DFT results

KAuCl2 in P63/mmc, #194, (11-20) facet, 5.0-Å-thick slab | HSE06 | computed lowest direct band-gap energy E_dir 5.027 eV
NiAu6Cu5 in Immm, (001) surface, 11.9 Å film | r²SCAN | E_surf 1.29 J/m2
EuHBr in P4/nmm, #129, (100) facet, 10.1-Å-thick slab | r²SCAN | maximum atom-resolved spin moment 6.598 μ_B
Be2CuGaTe4 in I-42m, #121, Se substituting for Te, sublattice concentration 1/16 | PBEsol | computed max. energy gap near EF 0.798 eV | computed highest occupied to lowest unoccupied eigenvalue gap 0.798 eV
HfZr2TiN4 in C2/m, neutral Ti vacancy, 32-atom cell | r²SCAN | mean density of states in a window of roughly ±0.4 eV centred on EF 0.304 states/eV per atom
Ta5Nb2Ni6 in R-3m, (10-11) surface, 12.5 Å film | mBEEF | E_vac − EF 4.27 eV
Sr2RhH5 in I4mm, #107 | r2SCANh | computed bandgap 1.25 eV
Na3AlAs2 in Ibam, #72, Se substituting for As, sublattice concentration 1/16 | r²SCAN | unit-cell parameter a 6.955 Å | cell parameter along the b axis 13.60 Å | c 6.179 Å | ⟨dNN⟩ (dopant site, 2-fold coordination) 2.599 Å | relative change in volume per atom 0.865 %
ordered Zr0.4Ti0.6C in R-3m, #166, neutral interstitial O, 40-site supercell, all Δμ = 0 relative to the elemental phases | PBEsol | formation energy E_f 0.92 eV
Rb3SbF6 in R3, #146, Zn substituting for Sb, sublattice concentration 1/4 | AM05 (remark: doubtful: it includes the strain energy of another functional's geometry) | substitutional energy 0.95 eV
NaAlP2Se6, neutral Al-on-Na antisite defect in a sheet, 40-atom host supercell | HSE06 | computed max. energy gap near EF 2.173 eV
Pd2In in C2/m, #12, (110) facet, 3.7-Å-thick slab | HSE06 | computed bandgap 0.00 eV
MnFePt2Ni4 in Pmm2, Pd substituting for Pt (next to 4 Mn, 6 Ni and 2 Pt), 1 in 8 | r²SCAN | unit-cell parameter a 3.650 Å | cell parameter along the b axis 3.709 Å | c 7.312 Å | ⟨dNN⟩ (dopant site, 12-fold coordination) 2.651 Å | relative change in volume per atom -0.118 %
La2BiO2 in I4/mmm, Re substituting for Bi, 1 in 5 | vdW-DF-cx (remark: doubtful: it includes the strain energy of another functional's geometry) | substitutional energy 6.58 eV
Ti3Ni4 in R-3, #148, Hf substituting for Ti, sublattice concentration 1/12 | HSE06 | mean density of states in a window of roughly ±0.4 eV centred on EF 0.482 states/eV per atom
Hf3Ti2Ge3 in P63/mcm, #193, Si substituting for Ge, sublattice concentration 1/12 | PBEsol | mean density of states in a window of roughly ±0.4 eV centred on EF 0.554 states/eV per atom
Sc3ZrO in Cm, #8 | HSEsol | mean density of states in a window of roughly ±0.4 eV centred on EF 0.774 states/eV per atom
Ta2Fe3Co in R-3m, #166, neutral interstitial O, 24-site supercell, all Δμ = 0 relative to the elemental phases | HSE06 (remark: doubtful: it includes the strain energy of another functional's geometry) | formation energy E_f -0.98 eV
W2CoRuCu3Ni in C2/m, #12 | r2SCAN+rVV10 | E_f 0.31 eV per atom
Mg14YSn in P-6m2, neutral Mg vacancy (next to 10 Mg and 2 Sn), 32-atom cell | AM05 | mean density of states in a window of roughly ±0.4 eV centred on EF 0.533 states/eV per atom
RhSbS3 in P21/m | rVV10 | E_f -0.43 eV per atom
Sc3O in R-3c, #167, (10-10) facet, 6.4-Å-thick slab | r²SCAN | mean nearest-neighbour distance 2.117 Å | extent of the slab's atomic coordinates along the surface normal 5.093 Å | minimum atomic pair distance r_min 2.021 Å
InBN2 in I-42d, #122, (110) facet, 6.3-Å-thick slab | MGGAC | computed lowest direct band-gap energy E_dir 1.600 eV
ordered GaAs0.75Sb0.25 in Pm, #6 | HSE12 | computed bandgap 0.79 eV; vs expt.: GaAs0.75Sb0.25 (alloy, F-43m): band gap 1.08 eV (film, 300 K, photoemission)